{"formula": "pristine Ir(111) slab", "case": "band of the antisymmetric deformation of CH3 bonded to N (the higher in wavenumber of 2 such; 2 modes per cell) at the reacting site before the step SiMe3* → SiMe2* + Me* (earlier: SiMe3(NMe2) dissociates at its bond to NMe2), 1.0 nm² cell", "xc": "rev-vdW-DF2", "remark": "such values missed their lab check in r2SCAN+rVV10", "harmonic band position averaged over modes with intensities as weights [cm^-1]": 1423}
{"formula": "adsorbed H2O on Mo(110) with preadsorbed PF3 at 3.6 per nm²", "case": "1.12 nm² cell", "xc": "rev-vdW-DF2", "q_ads (Bader) [e]": 0.06, "adsorption-induced work function change [eV]": -0.08, "harmonic ν_max of the adsorbate [cm^-1]": 3484}
{"formula": "fluorinated ZnO(10-10) surface of wurtzite, 11.9 F per nm²", "case": "F atom (bonded to 2 Zn of the surface) of reacted MoF6 (split into F5MoO (with O from the slab, on Zn) and F (on Zn)), coverage 0.75 per nm²", "xc": "r²SCAN+rVV10", "remark": "the surface is metastable, as it has a lower form; other products may be lower", "d_min(F_ads–Zn_surf) [angstrom]": 1.95, "maximum F–Zn bond distance to the substrate [angstrom]": 2.00, "height z (z = 0 at the top heavy atom of the adsorbate-free surface) [angstrom]": -2.1}
{"formula": "antipolar orthorhombic (Pbca) HfO2 with Ca on 6.25% of the cation sites and Ta on 12.5% of the cation sites", "case": "stress-free, one quasi-random Hf26Ta4Ca2O64 cell", "xc": "r²SCAN+rVV10", "effective coordination number of Ta": 6.6, "mean bond length of tantalum atoms [angstrom]": 2.045, "effective coordination number of Hf": 6.8, "mean bond length of hafnium atoms [angstrom]": 2.131, "effective coordination number of Ca": 6.7, "mean bond length of calcium atoms [angstrom]": 2.290}
{"formula": "ZrO2:(Ba,Mo) in the polar Pca2₁ phase, on 3.12% and 3.12% of cation sites respectively", "case": "stress-free, one quasi-random Zr30BaMoO64 cell, single domain, axis 1 the long one and 3 along the polarization as counted from fluorite", "xc": "HSE06", "remark": "not checked against measurements", "e33 [C/m²]": -1.86, "e31 [C/m²]": -3.17, "e32 [C/m²]": -1.74, "e15 [C/m²]": -0.49, "e24 [C/m²]": 0.66}
{"formula": "clean (2×2) adatom-reconstructed Si(111) surface, with rest atoms, after uptake of 5.2 Cl atoms/nm²", "case": "removal of one surface atom as SiCl4(g), 1.53 nm² cell", "xc": "RPBE//r²SCAN+rVV10", "remark": "not checked against measurements; a rebuilt layer, which a real surface needn't reach; an upper bound", "ΔE_rem (minimum over sites found, any ligands supplied by the surface) [eV]": 4.05}
{"formula": "PtI_ads → Pt_ads + I_ads on the (111) surface of platinum", "xc": "RPBE//rev-vdW-DF2", "intrinsic activation energy of the surface step, from the adsorbed reactant [eV]": 0.48}
{"formula": "monoclinic ZrO2", "case": "substitutional arsenic on the oxygen site (As_O), on the O site with 4 Zr neighbours at a mean 2.21 Å, net spin 0 μB at charge +5 and 1 μB at charge +4, in a metastable form at charge +5", "xc": "r2SCAN", "remark": "it has rearranged away from the named sites; one charge is never the lowest (negative U); an unsure charge correction; this method missed its lab check", "transition level (5+/4+) above Ev [eV]": 0.99, "transition level (5+/4+) below Ec [eV]": 3.16}
{"formula": "InGaZnO4 (R3m) with Sn on 4% of the Zn sites (4.9×10²⁰ cm⁻³)", "case": "crystal with Ga and Zn in separate layers, periodic array of neutral dopants, at the undoped r2SCAN lattice, no spin-orbit coupling", "xc": "TASK on r²SCAN geometries", "remark": "not checked against measurements", "εF − εc for rigid undoped-host bands at matched electron concentration [eV]": 1.051, "density of states at the Fermi energy for a rigid-band model of the pristine host with equal electron density [per eV per cm³]": 1.7e+21}
{"formula": "monolayer of MoS2, then modified (S replaced by 2 O: 2.9 per nm²)", "case": "recoil ejection of S from the surface, kick along the outward normal to the S atom, which has 4 S-Mo bonds to the surface and lies 2.17 Å below the highest atom, 1.40 nm² cell at 0 K, one trajectory after a recoil of 7.75 eV", "xc": "r²SCAN molecular dynamics", "S restoring force (t = 8.1 fs) [eV/Å]": 4.08, "S restoring force (t = 17.57 fs) [eV/Å]": 4.42, "S restoring force (t = 27.66 fs) [eV/Å]": 2.63, "S restoring force (t = 43.21 fs) [eV/Å]": 1.22, "S restoring force (t = 61.12 fs) [eV/Å]": 0.78, "S restoring force (t = 82.12 fs) [eV/Å]": 0.31}
{"formula": "Ga on Ti's site in amorphous Ti42Si8N50", "case": "mean over sites", "xc": "RPBE on r²SCAN geometries", "remark": "not checked against measurements; a learned potential made the glass", "substitutional defect formation energy (bulk Ga and bulk Ti reservoirs) [eV]": 2.74}
{"formula": "cleavage of WO2Cl2* into WO2Cl* + Cl* on a tetragonal WSi2(112) slab terminated by Si and pre-covered by 4.8 CH3 per nm²", "case": "1.24 nm² cell", "xc": "harmonic transition-state theory on RPBE//rev-vdW-DF2", "remark": "the barrier may be far too high, as the path may not begin at the reactant's lowest pose; the saddle has no imaginary mode on a rigid slab; the surface itself rearranges; the layer rearranges into a higher form than its reference, and a lower one may exist; may be too fast, as any rise to the separated fragments isn't counted", "log10 of the reactive sticking probability at 300 °C, assuming no blocking by the layer": -25.1}
{"formula": "amorphous Ga-Zn-O with Ga:Zn = 1:2", "case": "O atom (neighbours Zn at 1.89 Å (which has 4 O), Zn at 1.92 Å (4 O), Zn at 2.00 Å (4 O), Zn at 2.13 Å (3 O); 3.31 Å from the defect) at an O vacancy (charge 0; the missing O was bonded to 1 Ga and 2 Zn; nearest metals Zn at 1.6 Å, Zn at 1.6 Å, Ga at 1.6 Å, Zn at 3.3 Å and Zn at 3.4 Å)", "xc": "HSE06 ΔSCF on r²SCAN geometries", "remark": "not checked against measurements; a learned potential made the glass", "O 1s binding energy relative to the average for oxygen in the defect-free film [eV]": -0.20}
{"formula": "Sb_2 cluster on monolayer MoSe2", "case": "unreacted with the surface", "xc": "HSE06+D3(BJ)//r²SCAN+rVV10", "remark": "the same calculation in r2SCAN+rVV10 missed its lab check", "energy change on going from the flat-lying to the heaped or upright form [eV]": 0.18}
{"formula": "loss of one O atom from adsorbed RuO4 to the Ru(0001) surface, leaving RuO3* and O*, at a CO precoverage of 5.9 per nm²", "case": "1.02 nm² cell", "xc": "harmonic transition-state theory on rev-vdW-DF2", "remark": "this method missed its lab check on clean surfaces' barriers; an adsorbed state may be short-lived; it may split as it lands; may be too fast, as any rise to the separated fragments isn't counted", "log10 kf(200 °C) in s⁻¹": 12.5, "log10 kf(300 °C) in s⁻¹": 12.6, "log10 kf(400 °C) in s⁻¹": 12.6}
{"formula": "reconstructed a-Al2O3 surface with OH, where F has displaced OH at 3.6 per square nanometre", "case": "recoil ejection of AlF from the surface, kick along the outward normal to the group AlF as a whole with ligands that it shared with its neighbours, which has 4 Al-O and 1 F-Al bonds to the surface and whose Al lies 2.39 Å below the highest atom, 1.11 nm² cell at 0 K", "xc": "r2SCAN", "remark": "not checked against measurements; a learned potential made the glass", "frozen-fragment dissociation energy for loss of neutral AlF [eV]": 13.76}
{"formula": "Ge-I", "case": "aluminum interstitial (Al_i), charge +1", "xc": "PBEsol (partly with r²SCAN force constants) + T-matrix", "remark": "not checked against measurements; from a small supercell, whose images affect the defect strongly; the host's gap nearly or wholly closes in this functional", "lowest resonance frequency in phonon scattering from the phase shifts, including broad resonances [THz]": 4.0}
{"formula": "BP (F-43m) with Ge on 6.25% of the P sites (2.7×10²¹ cm⁻³)", "case": "periodic array of neutral dopants, at the undoped r2SCAN lattice, no spin-orbit coupling", "xc": "TASK on r²SCAN geometries", "remark": "the same calculation in HSE06 missed its lab check", "optical effective mass m*_opt (undoped host, rigid bands, same hole concentration) [mₑ]": 0.403, "unscreened plasma energy Ep for an equal density of holes in the frozen band structure of the undoped crystal [eV]": 3.03}
{"formula": "HfF4(-111)", "case": "ligand transfer F* + Si(CH3)4 → CH3* + SiF(CH3)3, which hands CH3 to a top Hf atom (originally bonded to 6 F), 1.78 nm² cell", "xc": "r²SCAN+rVV10", "r(C-Hf) at the TS, bond formed [angstrom]": 2.31, "r(Si-F) at the TS, bond formed [angstrom]": 1.96, "interatomic Si-C distance in the activated complex (bond cleaved by the reaction) [angstrom]": 2.46, "interatomic F-Hf distance in the activated complex (bond cleaved by the reaction) [angstrom]": 2.01, "minimum possible magnitude of the TS imaginary frequency [cm^-1]": 185}
{"formula": "polar o-ZrO2 with 6.25% of the cations replaced by Pr and 1.56% of the O sites left vacant as compensation", "case": "stress-free, one quasi-random Zr30Pr2O63 cell, uniform polarization reversal with the polar and spacer layers swapping roles", "xc": "LDA", "remark": "not checked against measurements", "polarisation switching barrier [meV per formula unit]": 29.5, "reaction energy of polarization switching, E_final − E_initial, without dopant rearrangement [meV per formula unit]": 23.6, "spontaneous polarization Ps (half the switched charge along c) [μC/cm²]": 48.1}
{"formula": "WS2", "sg": "P63/mmc", "case": "2H polytype, in tension along [10-10], other stresses relaxed", "xc": "rev-vdW-DF2", "remark": "not checked against measurements", "nominal tensile strain at the stress maximum [%]": 27.5}
{"formula": "aqueous Mo-O scission with HF2⁻ as the etching species (MoO2(OH)-OMoO2OH cluster for MoO3)", "case": "1 further explicit water, etchant at 1 mol/L, a path on which the metal first binds the new group", "xc": "ωB97M-V/SMD//B3LYP-D4", "remark": "this method missed its lab check; includes the metal's uptake of water; the metal may hold too few waters; with so few waters the separated reactants lie too high, so the etchant seems too reactive; forms with a further bridge, which can be much lower, were left out", "product-complex free energy at 25 °C, referenced to the free reactants [kJ/mol]": -42.3}
{"formula": "amorphous-phase In2O3", "case": "mean spectrum of 8 random O atoms, defect-free, quenched sample 5, 1 eV broadening, energy scale calibrated to ZnO's measured peak", "xc": "r²SCAN with half a core hole", "remark": "not checked against measurements; a learned potential made the glass", "peak absorption cross section at the oxygen K edge (1st peak out of 2) [Mb]": 1.13, "X-ray absorption cross-section σ at the 2nd of 2 O K-edge peaks [Mb]": 0.82}
{"formula": "near-interfacial nitrogen vacancy in the Si3N4/Si(001) system", "case": "0.3 Å into the amorphous Si3N4 from interface 1", "xc": "HISS", "remark": "one site in one model; shallow levels aren't counted; a nearby site is lower; a lower state of another sort isn't counted; the carrier is trapped on other atoms nearby; the defect moves or rebonds away from this site", "charge state of lowest formation energy with EF at the silicon valence band edge [e]": 1, "stable charge q with the Fermi energy at the bottom of the Si conduction band [e]": -1}
{"formula": "wurtzite AlN", "sg": "P63mc", "case": "S on N's site next to Si on Al's site, charge +1, spin 1/2, about Cs symmetry", "xc": "DD-PBE0 on HSE06 geometries", "net spin magnetization summed over all Al sites [electrons]": 0.26, "net spin magnetization summed over all N sites [electrons]": 0.36, "net spin magnetization summed over all S sites [electrons]": 0.01, "net spin magnetization summed over all Si sites [electrons]": 0.38}
{"formula": "α-quartz SiO2(0001) + 0.7 HCl nm⁻² (added to the bare, siloxane-closed surface)", "case": "recoil ejection of SiCl from the surface, kick along the outward normal to the group SiCl as a whole, which has 3 Si-O bonds to the surface and whose Si lies 1.94 Å below the highest atom, 1.44 nm² cell at 0 K", "xc": "r²SCAN molecular dynamics", "remark": "not checked against measurements", "kinetic energy left in the outward centre-of-mass motion of SiCl once free of the surface, estimated for a recoil of 43.15 eV [eV]": 22.74, "kinetic energy left in the outward centre-of-mass motion of SiCl once free of the surface, estimated for a recoil of 53.72 eV [eV]": 34.56}
{"formula": "zincblende GaAs", "case": "substitutional chromium on the gallium site (Cr_Ga), charge -1, spin 2, about Cs symmetry, nucleus: As with 3 Ga at 2.41 to 2.44 Å and 1 Cr at 2.49 Å, 2.49 Å from the atom with the most spin, mean of 2 alike", "xc": "PBEsol on HSE06 geometries", "⁷⁵As nuclear quadrupole coupling constant [MHz]": -89.1, "site spin magnetisation (Voronoi-cell integration) [electrons]": -0.007}
{"formula": "H2C2O4-mediated scission of the Hf–O bond of the HfO2 cluster model Hf(OH)3-OHf(OH)3 in water", "case": "3 further explicit waters, etchant at 1 mol/L, a path on which the metal first binds the new group", "xc": "B3LYP-D4/C-PCM", "remark": "this method missed its lab check; the metal has fewer neighbors than in many solids, so may react far more easily than its film; the metal may hold too few waters; ωB97M-V's barriers on metals are below measured ones; forms with a further bridge, which can be much lower, were left out", "rise in G at 25 °C evaluated between the same two points as the ωB97M-V barrier [kJ/mol]": 60.7}
{"formula": "amorphous In-Zn-O with In:Zn = 2:1", "case": "O atom (neighbours Zn at 2.00 Å (which has 4 O), Zn at 2.02 Å (5 O), In at 2.11 Å (6 O), In at 2.19 Å (6 O)), defect-free, quenched sample 1, 1 eV broadening, energy scale calibrated to ZnO's measured peak", "xc": "r²SCAN with a full core hole", "remark": "not checked against measurements; a learned potential made the glass", "peak absorption cross section at the oxygen K edge (1st peak out of 3) [Mb]": 0.83, "X-ray absorption cross-section σ at the 2nd of 3 O K-edge peaks [Mb]": 0.81, "σ_peak (O K-edge XAS, peak 3 of 3) [Mb]": 0.79}
{"formula": "pristine Al(111) slab", "case": "band of the Al-Cl stretch of Cl bonded to Al and Mo (mixed with the motion of the slab's own bonds; the lower in wavenumber of 2 such; 2 modes per cell) at the reacting site after the step MoCl4* → MoCl3* + Cl* (earlier: MoCl5 dissociates at its bond to Cl), 1.1 nm² cell", "xc": "r²SCAN+rVV10", "remark": "the product may have lower forms", "mean length of the bonds involved in the stretch [angstrom]": 2.255, "interatomic force constant along the bond axis, from the Cartesian Hessian [eV/Å²]": 6.5, "participation of the named motion in the band [%]": 40}
{"formula": "tetragonal perovskite BaTiO3", "case": "substitutional strontium on the titanium site (Sr_Ti)", "xc": "r²SCAN with HSE06 band edges", "remark": "the perfect host is probably unstable at 0 K; the host's gap is unsure; the carriers probably lie mostly on the host's atoms", "transition level (0/2-) above Ev [eV]": 0.65, "transition level (0/2-) below Ec [eV]": 2.66}
{"formula": "(110)-oriented CuBr surface", "case": "reaction Cu* + Br* + CO(g) → Cu vacancy + CuBr(CO)(g) at a top Cu atom (originally bonded to 3 Br), 1.78 nm² cell", "xc": "HSE06-D3(BJ)//r²SCAN+rVV10", "remark": "not checked against measurements; the whole slab distorted, so it may not be the real surface", "overall ΔE per removed atom [eV]": 1.36}